Task: estimate the r²SCAN+U result for Cu3Co(PO4)4 [Pm].
Answer: occupation n_2p per O atom 5.0 and O 2p-band center vs. VBM (occupied states) -3.31 eV

Q: What does r2SCAN give for Mn<sub>4</sub>Cr<sub>3</sub>Se<sub>8</sub> [No. 166]?
A: The occupation n_3d per Mn atom is 5.3, the occupied Mn 3d band centre relative to E<sub>F</sub> is -4.25 eV, the occupation n_3d per Cr atom is 4.7, the occupied Cr 3d band centre relative to E<sub>F</sub> is -2.99 eV, the occupation n_4p per Se atom is 4.9 and the occupied Se 4p band centre relative to E<sub>F</sub> is -4.06 eV.

Q: What does r2SCAN give for ordered Hf<sub>4.5</sub>Ti<sub>0.5</sub>In [No. 123]?
A: The occupation n_5p per In atom is 2.5 and the occupied In 5p band centre relative to E<sub>F</sub> is -2.70 eV.

Q: What does r²SCAN+rVV10 give for ordered La<sub>2</sub>Se<sub>2.5</sub>S<sub>0.5</sub> [No. 71]?
A: The occupation n_5d per La atom is 1.7, the occupation n_4f per La atom is 0.2, the La 4f-band center vs. VBM (occupied states) is -0.98 eV, the occupation n_4p per Se atom is 4.7, the Se 4p-band center vs. VBM (occupied states) is -1.33 eV and the occupation n_3p per S atom is 4.8.

Q: What does r2SCAN give for YVS<sub>3</sub> [No. 62]?
A: The occupation n_4d per Y atom is 1.8, the occupation n_3d per V atom is 3.6, the V 3d-band center vs. VBM (occupied states) is -2.03 eV, the occupation n_3p per S atom is 4.7 and the S 3p-band center vs. VBM (occupied states) is -3.11 eV.

Task: estimate the r²SCAN+rVV10 result for KBaInBr<sub>6</sub> [No. 163].
Answer: occupation n_5p per In atom 1.5, occupation n_4p per Br atom 5.6 and Br 4p-band center vs. VBM (occupied states) -1.09 eV

Task: estimate the r2SCAN result for Cs<sub>2</sub>KSc<sub>3</sub>F<sub>12</sub> [No. 166].
Answer: occupation n_5p per Cs atom 6.0, Cs 5p-band center vs. VBM (occupied states) -4.21 eV, occupation n_3p per K atom 6.0, K 3p-band center vs. VBM (occupied states) -8.87 eV, occupation n_3d per Sc atom 1.0 and Sc 3d-band center vs. VBM (occupied states) -2.07 eV

Q: What does r2SCAN give for Th2Ge [I4/mcm]?
A: The occupation n_4p per Ge atom is 2.7 and the occupied Ge 4p band centre relative to E<sub>F</sub> is -2.29 eV.

Q: What does r²SCAN+rVV10 give for Y<sub>6</sub>Si<sub>2</sub>BiTe<sub>3</sub> [No. 12]?
A: The occupation n_4d per Y atom is 2.0, the occupied Y 4d band centre relative to E<sub>F</sub> is -2.83 eV, the occupation n_3p per Si atom is 3.3, the occupied Si 3p band centre relative to E<sub>F</sub> is -1.77 eV, the occupation n_6s per Bi atom is 1.6 and the occupied Bi 6s band centre relative to E<sub>F</sub> is -11.24 eV.

Q: What does r2SCAN give for K<sub>2</sub>Pr<sub>2</sub>IrO<sub>7</sub> [No. 167]?
A: The occupation n_2p per O atom is 4.9 and the O 2p-band center vs. VBM (occupied states) is -2.16 eV.

Q: What does r2SCAN give for Sc<sub>2</sub>Pt<sub>9</sub>Bi [No. 123]?
A: The occupation n_6p per Bi atom is 2.9 and the occupied Bi 6p band centre relative to E<sub>F</sub> is -5.52 eV.

Q: What does r²SCAN+rVV10 give for SrPb<sub>2</sub>MgCl<sub>8</sub> [No. 10]?
A: The occupation n_6s per Pb atom is 2.0, the Pb 6s-band center vs. VBM (occupied states) is -5.91 eV, the occupation n_6p per Pb atom is 1.2, the occupation n_3p per Cl atom is 5.6 and the Cl 3p-band center vs. VBM (occupied states) is -1.92 eV.

Q: What does r2SCAN give for MgGa2HfO6 [R3]?
A: The occupation n_2p per O atom is 5.0 and the O 2p-band center vs. VBM (occupied states) is -1.86 eV.

Q: What does r2SCAN give for Sc<sub>4</sub>RhAgGa<sub>2</sub> [No. 166]?
A: The occupation n_4s per Ga atom is 1.3, the occupied Ga 4s band centre relative to E<sub>F</sub> is -6.65 eV, the occupation n_4p per Ga atom is 2.8 and the occupied Ga 4p band centre relative to E<sub>F</sub> is -2.31 eV.

Q: What does r2SCAN give for Pd<sub>8</sub>Cu<sub>2</sub>Te [No. 12]?
A: The occupation n_4d per Pd atom is 9.4, the occupied Pd 4d band centre relative to E<sub>F</sub> is -2.57 eV, the occupation n_3d per Cu atom is 9.8, the occupied Cu 3d band centre relative to E<sub>F</sub> is -2.00 eV, the occupation n_5s per Te atom is 1.7 and the occupied Te 5s band centre relative to E<sub>F</sub> is -12.72 eV.

Task: estimate the r²SCAN+rVV10 result for CsCuAmS<sub>3</sub> [No. 63].
Answer: occupation n_5p per Cs atom 6.0, occupied Cs 5p band centre relative to E<sub>F</sub> -8.25 eV, occupation n_3d per Cu atom 9.6, occupied Cu 3d band centre relative to E<sub>F</sub> -2.40 eV, occupation n_6d per Am atom 2.3 and occupation n_5f per Am atom 6.3

Task: estimate the r²SCAN+rVV10 result for U<sub>3</sub>Tl<sub>2</sub>Po<sub>6</sub> [No. 12].
Answer: occupation n_6p per Tl atom 1.1, occupied Tl 6p band centre relative to E<sub>F</sub> -3.99 eV, occupation n_6p per Po atom 4.3 and occupied Po 6p band centre relative to E<sub>F</sub> -2.35 eV

Q: What does r2SCAN give for BaNiRh<sub>2</sub> [No. 160]?
A: The occupation n_5p per Ba atom is 6.0, the occupied Ba 5p band centre relative to E<sub>F</sub> is -13.44 eV, the occupation n_3d per Ni atom is 8.8, the occupied Ni 3d band centre relative to E<sub>F</sub> is -1.67 eV, the occupation n_4d per Rh atom is 8.4 and the occupied Rh 4d band centre relative to E<sub>F</sub> is -2.59 eV.

Q: What does r²SCAN+rVV10 give for BaRhBi<sub>2</sub> [No. 63]?
A: The occupation n_5p per Ba atom is 6.0, the occupied Ba 5p band centre relative to E<sub>F</sub> is -13.88 eV, the occupation n_4d per Rh atom is 8.6, the occupied Rh 4d band centre relative to E<sub>F</sub> is -2.18 eV, the occupation n_6s per Bi atom is 1.8 and the occupied Bi 6s band centre relative to E<sub>F</sub> is -11.04 eV.

Task: estimate the r²SCAN+rVV10 result for BiScS<sub>2</sub> [No. 13].
Answer: occupation n_6s per Bi atom 1.9, occupied Bi 6s band centre relative to E<sub>F</sub> -10.90 eV, occupation n_6p per Bi atom 2.7, occupied Bi 6p band centre relative to E<sub>F</sub> -2.94 eV, occupation n_3d per Sc atom 1.6 and occupation n_3p per S atom 4.8

Task: estimate the r²SCAN+U result for LaTi<sub>4</sub>(PO<sub>4</sub>)<sub>6</sub> [No. 1].
Answer: occupation n_3p per P atom 1.0, P 3p-band center vs. VBM (occupied states) -7.86 eV, occupation n_2p per O atom 5.0 and O 2p-band center vs. VBM (occupied states) -5.56 eV

Task: estimate the r²SCAN+rVV10 result for C<sub>8</sub>H<sub>5</sub>F [No. 14].
Answer: occupation n_2p per C atom 2.8, C 2p-band center vs. VBM (occupied states) -4.39 eV, occupation n_1s per H atom 0.7, H 1s-band center vs. VBM (occupied states) -6.17 eV, occupation n_2p per F atom 5.3 and F 2p-band center vs. VBM (occupied states) -5.92 eV

Task: estimate the r2SCAN result for Ce2ZrTiN5 [Cmc21].
Answer: occupation n_5d per Ce atom 1.5, occupied Ce 5d band centre relative to E<sub>F</sub> -3.54 eV, occupation n_4f per Ce atom 1.0, occupied Ce 4f band centre relative to E<sub>F</sub> -1.33 eV, occupation n_4d per Zr atom 2.0 and occupied Zr 4d band centre relative to E<sub>F</sub> -3.77 eV

Q: What does r²SCAN+rVV10 give for La<sub>3</sub>GeSb [No. 63]?
A: The occupation n_4p per Ge atom is 2.9, the occupied Ge 4p band centre relative to E<sub>F</sub> is -1.65 eV, the occupation n_5s per Sb atom is 1.5, the occupied Sb 5s band centre relative to E<sub>F</sub> is -9.22 eV, the occupation n_5p per Sb atom is 3.7 and the occupied Sb 5p band centre relative to E<sub>F</sub> is -2.48 eV.

Q: What does r2SCAN give for Sr<sub>4</sub>La<sub>2</sub>MgRu<sub>2</sub>O<sub>12</sub> [No. 129]?
A: The occupation n_5d per La atom is 1.2, the occupied La 5d band centre relative to E<sub>F</sub> is -3.09 eV, the occupation n_4f per La atom is 0.2, the occupied La 4f band centre relative to E<sub>F</sub> is -2.31 eV, the occupation n_4d per Ru atom is 5.9 and the occupied Ru 4d band centre relative to E<sub>F</sub> is -4.02 eV.

Q: What does r2SCAN give for Ca<sub>2</sub>FePt<sub>3</sub>Ge<sub>4</sub> [No. 115]?
A: The occupation n_3d per Fe atom is 6.7, the occupied Fe 3d band centre relative to E<sub>F</sub> is -2.71 eV, the occupation n_5d per Pt atom is 9.0, the occupied Pt 5d band centre relative to E<sub>F</sub> is -4.00 eV, the occupation n_4s per Ge atom is 1.5 and the occupied Ge 4s band centre relative to E<sub>F</sub> is -9.09 eV.

Task: estimate the r²SCAN+rVV10 result for Li<sub>2</sub>BeBr<sub>4</sub> [No. 121].
Answer: occupation n_4p per Br atom 5.5 and Br 4p-band center vs. VBM (occupied states) -1.30 eV

Q: What does r²SCAN+U give for Ce<sub>3</sub>EuO<sub>4</sub>Cl<sub>4</sub> [No. 25]?
A: The occupation n_4f per Eu atom is 6.5, the occupied Eu 4f band centre relative to E<sub>F</sub> is -0.71 eV, the occupation n_2p per O atom is 4.7, the occupied O 2p band centre relative to E<sub>F</sub> is -3.63 eV, the occupation n_3p per Cl atom is 5.4 and the occupied Cl 3p band centre relative to E<sub>F</sub> is -4.15 eV.

Q: What does r²SCAN+U give for Rb<sub>3</sub>NpO<sub>4</sub> [No. 13]?
A: The occupation n_4p per Rb atom is 5.9, the Rb 4p-band center vs. VBM (occupied states) is -11.20 eV, the occupation n_6d per Np atom is 1.6, the Np 6d-band center vs. VBM (occupied states) is -3.44 eV, the occupation n_5f per Np atom is 3.6 and the Np 5f-band center vs. VBM (occupied states) is -1.55 eV.

Task: estimate the r²SCAN+U result for Cu<sub>2</sub>NiF<sub>5</sub> [No. 63].
Answer: occupation n_3d per Cu atom 9.5, occupied Cu 3d band centre relative to E<sub>F</sub> -2.89 eV, occupation n_3d per Ni atom 8.1, occupied Ni 3d band centre relative to E<sub>F</sub> -4.37 eV, occupation n_2p per F atom 5.7 and occupied F 2p band centre relative to E<sub>F</sub> -5.89 eV

Q: What does r2SCAN give for MnPt<sub>3</sub>Ga [No. 15]?
A: The occupation n_3d per Mn atom is 5.5, the occupied Mn 3d band centre relative to E<sub>F</sub> is -3.17 eV, the occupation n_5d per Pt atom is 9.0, the occupied Pt 5d band centre relative to E<sub>F</sub> is -3.46 eV, the occupation n_4s per Ga atom is 1.2 and the occupied Ga 4s band centre relative to E<sub>F</sub> is -7.67 eV.

Q: What does r²SCAN+rVV10 give for Rb2NaNbS4 [P-1]?
A: The occupation n_4p per Rb atom is 6.0, the Rb 4p-band center vs. VBM (occupied states) is -10.04 eV, the occupation n_4d per Nb atom is 3.9, the occupation n_3p per S atom is 4.8 and the S 3p-band center vs. VBM (occupied states) is -1.57 eV.